{"formula": "Hf4S5ClSe2", "sg": "P3m1", "case": "middle pair", "xc": "r2SCAN+D3(BJ)", "lattice constant a [angstrom]": 7.269, "c-axis lattice parameter [angstrom]": 12.01, "shortest Cl···Cl pair distance d_min [angstrom]": 5.106}
{"formula": "SnMgO2 (010)", "sg": "P2_1/m", "case": "3.5 Å thick film", "xc": "DFT-PBEsol", "surface energy σ [J/m^2]": 0.77}
{"formula": "Al4PAs2Sb", "sg": "P-42m", "case": "neutral antisite arsenic on the antimony sublattice, calculated in a cell of 64 atoms", "xc": "B3LYP", "calculated widest gap in the density of states around E_F [eV]": 2.048, "calculated E_gap (HOMO-LUMO) [eV]": 2.048}
{"formula": "Si3GeSn2", "sg": "P3m1", "case": "(11-20) surface, 6.2 Å film, hydrogen-capped", "xc": "DFT-PBEsol", "surface energy referenced to the bulk and molecular H2 [J/m^2]": 0.245}
{"formula": "Al5P2As3", "sg": "Cm", "case": "neutral arsenic vacancy defect (site 1 of 3), 30-atom host supercell, chemical potentials taken from the elemental phases", "xc": "DFT-PBEsol", "defect formation enthalpy ΔH_f [eV]": 3.92}
{"formula": "WNbGe2Si2 (100)", "sg": "C2/m", "case": "12.2 Å thick film", "xc": "DFT-r2SCAN", "surface energy σ [J/m^2]": 1.74}
{"formula": "Pd2Si", "sg": "P31m", "xc": "DFT-PBEsol", "lattice constant a [angstrom]": 6.471, "c-axis lattice parameter [angstrom]": 3.444}
{"formula": "Fe3Mn5", "sg": "I4/mmm", "case": "neutral manganese vacancy defect (next to 4 Fe and 8 Mn), calculated in a cell of 32 atoms", "xc": "DFT-PBEsol", "remark": "doubtful", "mean radial shift ⟨Δr⟩ of the defect's first neighbours (negative if inward) [angstrom]": -0.032, "displacement d_max of the most displaced host atom [angstrom]": 0.059}
{"formula": "BeCl2", "sg": "P-3m1", "case": "sheet, 2 layers", "xc": "rSCAN", "electron affinity [eV]": 1.57}
{"formula": "NiPt4W2Si5", "sg": "Pm", "xc": "SevenNet-l3i5 (machine-learned potential)", "formation energy from the elements [eV atom⁻¹]": -0.44}
{"formula": "W3NbS4Se4", "sg": "P3m1", "xc": "GFN1-xTB (tight binding)", "near-Fermi-level density of states (DOS, window half-width ≈ 0.4 eV) [states/eV per atom]": 0.305}
{"formula": "WTa2N3", "sg": "P-62m", "xc": "PET-MAD-S 1.6 (machine-learned potential)", "formation energy from the elements [eV atom⁻¹]": -1.02}
{"formula": "TaHf2Ge4Si2", "sg": "C222", "xc": "DFT-PBEsol", "density [g/cm³]": 10.04, "average nearest-neighbor distance [angstrom]": 2.656, "lattice constant a [angstrom]": 4.957, "unit-cell edge length b [angstrom]": 8.597, "c-axis lattice parameter [angstrom]": 6.864, "average nearest-neighbor distance around Ta (CN = 10) [angstrom]": 2.792}
{"formula": "GaAlW2B2", "sg": "C2", "xc": "DFT-r2SCAN", "lattice constant a [angstrom]": 3.214, "unit-cell edge length b [angstrom]": 13.81, "c-axis lattice parameter [angstrom]": 3.118}
{"formula": "cinnabar-type HgTe", "xc": "HSE06@PBE", "calculated widest gap in the density of states around E_F [eV]": 0.802, "calculated E_gap (HOMO-LUMO) [eV]": 0.802, "experiment": "HgTe (zincblende, F-43m): band gap = 0.0 eV (298 K, zero-gap, direct)"}
{"formula": "CuPt-ordered AlGaAs2", "case": "zinc-on-gallium substitution, site fraction 1/7", "xc": "DFT (LDA)", "remark": "doubtful: it includes the strain energy of another functional's geometry", "energy of substitution [eV]": 0.90}
{"formula": "Nb2CN", "sg": "P3m1", "case": "(11-20) surface, 5.0 Å film", "xc": "vdW-DF-C09", "vacuum work function [eV]": 3.89}
{"formula": "Li2CN2", "sg": "I4/mmm", "xc": "DFT-PBE", "lattice constant a [angstrom]": 3.700, "c-axis lattice parameter [angstrom]": 8.725, "density [g/cm³]": 1.499, "average nearest-neighbor distance [angstrom]": 1.573, "separation of the closest pair of atoms [angstrom]": 1.237, "experiment": "a = 3.69, c = 8.67 Å (tetragonal), density = 1.51 g/cm³ (tetragonal)"}
{"formula": "TaNbO5", "sg": "P21/m", "case": "neutral Ta vacancy, 28-atom cell", "xc": "HSE06+D3(BJ)-ATM", "remark": "doubtful: the moment doesn't fit the electron count, so bands are partly filled on this k-mesh", "calculated widest gap in the density of states around E_F [eV]": 2.659, "calculated E_gap (HOMO-LUMO) [eV]": 0.000, "net spin magnetization integrated over the cell [μB]": 2, "maximum local spin moment [μB]": 0.625}
{"formula": "AlYScN3 (11-20)", "sg": "P3m1", "case": "7.9 Å thick film", "xc": "DFT-PBE", "electron affinity [eV]": 2.39}
{"formula": "AgO", "sg": "P4_2/mmc", "case": "neutral oxygen vacancy defect, O-rich case, periodic cell with 32 atoms", "xc": "DFT-PBEsol", "defect formation enthalpy ΔH_f [eV]": 0.80}
{"formula": "Ga8Se5S3", "case": "nanosheet", "xc": "DFT-PBEsol", "remark": "doubtful", "electron affinity [eV]": 3.80}
{"formula": "C", "sg": "Fd-3m", "case": "(111) surface, 10.3 Å film, hydrogen-capped", "xc": "r2SCAN+D4", "remark": "doubtful: it includes the strain energy of another functional's geometry", "surface energy referenced to the bulk and molecular H2 [J/m^2]": -0.796}
{"formula": "Zn2SSe (11-20)", "sg": "P3m1", "case": "9.9 Å thick film", "xc": "DFT-r2SCAN", "surface energy σ [J/m^2]": 0.43}